Simulation summary

Task: estimate the rev-vdW-DF2 result for a single Mn impurity on a lattice site in the uppermost plane of the stepped (321) surface of Mo (remark: this method missed its lab check on pure metals).
Answer: ΔE_subst with atomic Mn(g) as source and Mo(s) as sink -4.00 eV

Task: estimate the DFT-r2SCAN result for cleavage through a sheet of interstitial F in the (111) plane of cubic Cu [Fm-3m] (4.52 F atoms/nm² (1 per 4 primitive surface cells), charge-neutral supercell, cleaved between atomic layers 2.06 Å apart, F on the relaxed cleavage surface).
Answer: electron work function (of the face with F) 5.65 eV

Q: What does DFT-r2SCAN give for interstitial Ni at the 30° Shockley partial in Si [Fd-3m] (Burgers vector 1/6⟨112⟩, line along ⟨110⟩, glide plane (111), core structure: glide set, with its core atoms paired along the line, one defect per 15.4 Å of line)?
A: The nearest-neighbor distance of Ni in bulk, q = 0 is 2.29 Å, the Löwdin atomic charge on Ni in the bulk (q = 0) is 0.51 e and the ΔV_rel (bulk, q = 0) is 4.3 Å^3.

Q: What does r²SCAN on r²SCAN+rVV10 geometries give for a Hf atom (in H2HfO2; bonded to 2 O, and to 3 O of the surface) of the adsorbed product of the step O-H* + O-Hf(OH)3* → (O)2Hf(OH)2* + H2O (earlier: HfCl4 binds at O-H and loses Cl as HCl, then H2O replaces the grafted group's Cl with OH, releasing HCl (three times)) on amorphous SiO2 with 4.1 OH per nm² (coverage 0.69 per nm²) (remark: one small patch, and a learned potential made the glass; the surface is metastable, as it has a lower form; the product may have lower forms)?
A: The Bader charge on Hf in the ground state is 2.65 e, the q_Bader(Hf) with the core hole (hole charge included) is 2.85 e and the extra electrons in the adsorbate's Bader volumes with the core hole relative to the ground state (overestimate of charge transfer) is 0.46.

Q: What does PBE0-D3(BJ) give for the gas-phase reaction Ti(C5Me5)Br3 → Ti(C5Me5)Br2 + Br?
A: The d(Ti-Br) to the leaving ligand in the reactant is 2.378 Å, the sum of Wiberg-Mayer bond orders to the leaving ligand is 0.95, the relaxed force constant of the dissociating bond is 171 N/m, the Σq_Bader over the atoms of the leaving ligand, reactant state is -0.55 e and the electronic dissociation energy to frozen fragments is 355 kJ mol⁻¹.

Task: estimate the PBEsol ΔSCF on r²SCAN+rVV10 geometries result for an O atom (bonded to C, and to Al of the surface; one of 2 alike) of intact adsorbed Cr(CO)6 on pristine NiAl(110) (adsorbed at a surface density of 1.08 × 10¹⁴ per cm²) (remark: not checked against measurements; at best metastable, as a reacted form is lower).
Answer: O 1s CLS vs. C-bonded O in gas-phase Cr(CO)6 (WF of the adsorbate-free surface added) -3.32 eV

Q: What does HSE06 on r²SCAN geometries give for a Zn atom (bonded to 4 O at 1.93 to 2.13 Å) (the lower in coupling of 2 such) in amorphous InGaZnO4 (cooled at 3 K/ps) (defect-free, quenched sample 2) (remark: such values missed their lab check; a learned potential made the glass)?
A: The nuclear quadrupole coupling constant C_Q of ⁶⁷Zn is 22.3 MHz.

Task: estimate the HSE06+rVV10 on r²SCAN+rVV10 geometries result for isolated Pt atom on free-standing monolayer 1H-MoS2 containing a tilt grain boundary of misorientation angle 21.8° made of 5- and 7-membered rings with S-S homoelemental bonds (remark: the same calculation in r2SCAN+rVV10 missed its lab check).
Answer: binding energy at the most stable site, relative to the free atom (positive = bound) 6.39 eV, energy at the penetration transition state, referenced to the free atom -4.25 eV, energy at the most stable site relative to an adatom on the pristine sheet -3.50 eV and energy at the top of the pass-through path measured from the adatom state on the pristine monolayer -1.37 eV

Q: What does HSE06-D3(BJ)//r²SCAN+rVV10 give for the ligand transfer F* + SiCl4 → Cl* + SiFCl3, which hands Cl to a top Al atom (originally bonded to 3 O and 3 F) on fluorinated α-Al2O3(0001), with 15.3 F per nm² (1.37 nm² cell) (remark: not checked against measurements; a surface atom is also pulled from its site; the product has a lower form)?
A: The E_rxn, isolated reactants to isolated products is 2.27 eV and the product desorption energy is 0.50 eV.

Task: estimate the DFT-HSE06 result for cubic YRh3C [Pm-3m] (r²SCAN geometry).
Answer: areal ballistic conductance for transport normal to the (001) plane 0.108 ×10¹⁵ S/m², areal ballistic conductance for transport normal to the (110) plane 0.0948 ×10¹⁵ S/m² and areal ballistic conductance for transport normal to the (111) plane 0.0954 ×10¹⁵ S/m²

Q: What does PBE0-D3(BJ)//ωB97X-D3(BJ) give for the gas-phase electron-impact dissociative ionization MoH2Cl3 + e⁻ → Cl⁺ + MoH2Cl2 + 2e⁻ (remark: not checked against measurements)?
A: The thermodynamic threshold energy at 0 K is 16.28 eV.

Task: estimate the a collision-limit estimate on ωB97M(2)//PBE0-D3(BJ) result for the gas-phase reaction InF3(OH2) → InF3 + H2O (remark: not checked against measurements).
Answer: upper limit of log10 k∞ (k∞ in s⁻¹) at 200 °C 5.8, upper limit of log10 k∞ (k∞ in s⁻¹) at 300 °C 7.6 and upper limit of log10 k∞ (k∞ in s⁻¹) at 400 °C 8.9

Task: estimate the PBEsol ΔSCF on r²SCAN+rVV10 geometries result for a C atom (bonded to 3 H and C) of intact adsorbed Pt(MeCp)Me3 on (2×2)-O_fcc/Ir(111) at θ_O = 0.25 (adsorbed at a surface density of 0.98 × 10¹⁴ per cm²) (remark: its lab check passed, but had no case like this).
Answer: C 1s core-level binding energy (CLBE, Fermi-level reference, aligned to one measured peak) 285.05 eV

Q: What does r²SCAN on r²SCAN+rVV10 geometries give for an O atom (in C5HF6O2, which has no bond to the surface; bonded to C; accepting an H bond from N; one of 2 alike) of reacted hexafluoroacetylacetone (enol) (split into C5HF6O2 (with no bond to the surface) and H (on N)) on AlN(0001), with NH2 on three in four of the top Al atoms and NH3 on the rest (coverage 1.00 per nm²) (remark: the slab has an unscreened polarization field; other products may be lower)?
A: The Bader charge on O in the ground state is -1.17 e, the q_Bader(O) with the core hole (hole charge included) is -0.70 e, the extra electrons in the adsorbate's Bader volumes with the core hole relative to the ground state (overestimate of charge transfer) is 0.09 and the initial-state O 1s CLS range over like atoms (max − min) is 0.16 eV.

Task: estimate the rev-vdW-DF2//r²SCAN+rVV10 result for the reaction O-H* + HfCp(NMe2)3 → O-Hf(C5H5)(NMe2)2* + HNMe2 (HfCp(NMe2)3 = (cyclopentadienyl)tris(dimethylamido)hafnium) on Cu2O(100) with 5.6 bridging OH per nm² (a model of copper's native oxide) (1.43 nm² cell) (remark: not checked against measurements).
Answer: reaction energy before product desorption, relative to the separated reactants -1.43 eV, ΔE, separated reactants → separated products -1.33 eV and desorption energy of the gaseous by-product 0.11 eV

Task: estimate the DFT-PBEsol result for adsorbed atomic H on the (111) surface of cubic Pt [Fm-3m] (unreconstructed, with the B step (close-packed, with a triangular microfacet), on the vicinal (332) surface with terraces 12.8 Å wide, one H per 8.3 Å of step, with H at the step, in an hcp hollow, bonded to 1 Pt of the terrace and 2 Pt of the step's foot).
Answer: z − z(unrelaxed step edge) -1.12 Å, lateral position relative to the bulk-terminated step edge (lower-terrace side positive) 1.92 Å and shortest hydrogen-platinum distance 1.75 Å

Task: estimate the HSE06-D3(BJ)//r²SCAN+rVV10 result for MoCl5 adsorbed on a full inhibitor layer of butylphosphonic acid (bound by BuPO3H2 + OH* → PC4H10O3* + H2O; 1.4 per nm²), less one molecule per cell, on amorphous WO3 with 4.1 OH per nm² (a model of tungsten's native oxide) (1.46 nm² cell) (remark: not checked against measurements; one patch of a glass that a learned potential made).
Answer: energy change on adsorption of the intact molecule (negative if bound) -1.32 eV

Q: What does DFT-r2SCAN give for polar o-ZrO2 with 6.25% of the cations replaced by Ti ((001) film, in-plane biaxial strain +2%, a single quasi-random Zr30Ti2O64 configuration, best (lowest) unconstrained path found for reversing P in 32 f.u.) (remark: not checked against measurements; the path passes a structure below both polar states; its saddle is one of uniform reversal)?
A: The activation barrier for ferroelectric switching is 1.0 meV per formula unit.

Q: What does transition-state theory on rev-vdW-DF2//r²SCAN+rVV10 give for the reaction aniline → C6H6N* + H* (by C-H scission) on clean W(110) (10 Pa gas pressure, 1.13 nm² cell) (remark: this method missed its lab check on sticking probabilities; assumes that the H is carried off; with estimated vibrations)?
A: The log10 of the net turnover frequency in s⁻¹ at 150 °C, neglecting competing reactions is 4.3, the log10 of the net turnover frequency in s⁻¹ at 250 °C, neglecting competing reactions is 4.4, the log10 of the net turnover frequency in s⁻¹ at 350 °C, neglecting competing reactions is 4.3 and the log10 of the net turnover frequency in s⁻¹ at 450 °C, neglecting competing reactions is 4.3.

Q: What does HISS give for a C dangling bond back-bonded to three Si atoms near the interface of SiO2 on the polar faces of 4H-SiC (model 3) (0.9 Å inside 4H-SiC from interface 2, SiO2/4H-SiC on the (000-1) C face) (remark: one site in one model; one charge is only metastable; the same calculation in HSE06 failed its lab check)?
A: The Fermi level above the 4H-SiC VBM at which charge states +1 and 0 have equal formation energy is -0.03 eV.

Task: estimate the PBE0-D3(BJ)//ωB97X-D3(BJ) result for the gas-phase ligand exchange RuCp2 + AlCl3 → RuCpCl + AlCpCl2 (remark: not checked against measurements).
Answer: TS enthalpy at 298 K relative to separated reactants (singlet pathway, step 1 of 2) 57.3 kJ mol⁻¹

Q: What does r²SCAN+rVV10//rev-vdW-DF2 give for the reaction TaBr* → Ta* + Br* on Si-terminated TaSi2(10-12) (remark: this method puts whole depositions too far uphill)?
A: The ΔE of reaction with adsorbates at infinite separation is 1.25 eV.

Q: What does HSE06 at r²SCAN's lattice give for a H interstitial defect neighboring La incorporated on the Zr sublattice (H_i–La_Zr) in monoclinic ZrO2 [P21/c] (charge 0, C1 symmetry, local vibrational mode: the highest of 2, mainly a stretch of O-H) (remark: the structure may be metastable in r2SCAN; rough, as the stretch pulls hard on its neighbours)?
A: The wave number within the harmonic approximation is 3517 cm^-1.

Q: What does DFT (LDA) give for the 8-formula-unit perovskite SrTiO3 cell containing 1 N and 1 F in place of O atoms (lowest-energy configuration found, zero stress, space group P1, pseudocubic axes a ≤ b ≤ c, single-domain response at 0 K and constant strain) (remark: the same calculation in r2SCAN+rVV10 missed its lab check; a very soft mode makes the permittivity uncertain along one axis; functionals disagree on how polar it is; the cell is polar, so this may be a frozen ferroelectric's response; its symmetry isn't settled; omits the quantum motion that keeps real SrTiO3 non-polar)?
A: The isotropic average of the static dielectric tensor is 258, the ε_s along a is 239, the static permittivity ε_b is 257 and the static ε_r along c is 278.

Task: estimate the r²SCAN on r²SCAN+rVV10 geometries result for a Ru atom (in C14H17Ru; bonded to 10 C) of the adsorbed product of the step Ru(EtCp)2 → C14H17Ru* + H* (Ru(EtCp)2 dissociates at a C-H bond of an ethyl's CH3) on bare Ru(0001) (coverage 0.99 per nm²) (remark: the product may have lower forms).
Answer: Bader charge on Ru in the ground state 0.61 e

Q: What does transition-state theory on r²SCAN-D4//PBE0-D3(BJ) with Lindemann falloff give for the gas-phase reaction CH2C(OH)CHCO → CH2CCCO + H2O (remark: the same calculation in ωB97M-V missed its lab check on main-group rates)?
A: The base-10 logarithm of the reaction rate constant in s⁻¹ at 300 °C in N2 at 100 Pa is -8.6.

Q: What does HSE06 on r²SCAN+rVV10 geometries give for polar orthorhombic (Pca21) ZrO2 with Y on 6.25% of the cation sites and compensating vacancies on 1.56% of the O sites ((001) layer under equibiaxial strain of 0%, one Zr30Y2O63 special quasi-random cell, domain-wall-free polarization reversal through the tetragonal phase)?
A: The theoretical band gap (at the transition state) is 5.19 eV.

Q: What does scalar-relativistic r²SCAN give for an isolated pair of neutral C and Kr atoms (lowest electronic state found, spin-unrestricted)?
A: The S² expectation value at an internuclear distance of 0.9 Å is 2.01, the S² expectation value at an internuclear distance of 1 Å is 2.01, the S² expectation value at an internuclear distance of 1.1 Å is 2.01, the S² expectation value at an internuclear distance of 1.2 Å is 2.01, the S² expectation value at an internuclear distance of 1.3 Å is 2.01 and the S² expectation value at an internuclear distance of 1.4 Å is 2.02.

Task: estimate the HSE06 on r²SCAN geometries result for an In atom (bonded to 6 O at 2.10 to 2.27 Å) in amorphous oxide with a metal composition of In:Ga:Zn = 2:2:1 (melt-quench model no. 8, without defects) (remark: such values missed their lab check, which had only other elements; a learned potential made the glass).
Answer: C_Q(¹¹⁵In) 197 MHz

Q: What does RPBE on r²SCAN+rVV10 geometries give for tetragonal-phase (P4mm) BaTiO3(001) with RuO2-terminated SrRuO3(001) top and bottom contacts shorted together (17 cation planes thick, ending in BaO, cubic perovskite SrRuO3 strained to fit the film, abrupt single-domain model, with Sr in place of all the outermost cations at its top interface) (remark: not checked against measurements; sensitive to spin; a band edge may be pinned at the Fermi level)?
A: The change in mean electron barrier of both interfaces on polarization reversal (P_up − P_down) is -0.03 eV.

Task: estimate the r²SCAN+rVV10 result for the reaction C5H13O2Si* → C3H7* + C2H6O2Si* at a full inhibitor layer of trimethoxy(propyl)silane (bound by Si(nPr)(OMe)3 → SiC5H13O2* + CH3O*; 1.3 per nm²) on bare TiSi2 (C54) (001) (slab cell with a surface area of 1.57 nm²) (remark: this method missed its lab check on layers' densities and losses; other bonds change too; the products may lie far above their lowest places; the slab has a lower form).
Answer: reaction energy with products adsorbed 0.93 eV

Q: What does PBE0-D3(BJ)/SMD//B3LYP-D4 give for the aqueous cleavage of the Al-O bond of [Al(OH)3-OSi(OH)3]⁻ (a cluster model of a silicate of Al) by F⁻ (3 extra explicit H2O, [etchant] = 1 M, incoming ligand coordinates to the metal first) (remark: this method missed its lab check; continuum solvation is poor at so high a charge; the metal has fewer neighbors than in many solids, so may react far more easily than its film; the metal may hold too few waters; ωB97M-V's barriers on metals are below measured ones; forms with a further bridge, which can be much lower, were left out)?
A: The largest free energy barrier at 25 °C measured from the reactants or any preceding minimum is 52.2 kJ mol⁻¹ and the log10 k (Eyring, per bond, k in s⁻¹, 25 °C, 1 M etchant) is 3.7.